Within HISS, triclinic GaS2 (space group P-1, triclinic) is found to have a calculated min. direct gap of 2.614 eV and a direction-averaged hole mass m_h (harmonic mean) of 2.682 m_0.

rhombohedral Hf2IrGa3 (space group R-3m, rhombohedral) was studied in DFT-HSE06, where its calculated band gap equals 0.00 eV.

hexagonal V4ZnGeC2 (space group P-6m2, hexagonal) was studied in DFT (LDA) (remark: doubtful: it includes the strain energy of another functional's geometry), where its enthalpy of formation equals -0.50 eV atom⁻¹.

Within DFT-r2SCAN, the (100) surface of Ni5Ge (space group C2/m) (11.0 Å film) is found to have a density of states N(E) averaged over approximately E_F ± 0.2 eV of 0.894 states/eV per atom, a spin polarization near the Fermi level of -57.05 % and a maximum site-projected spin moment of 0.603 μB.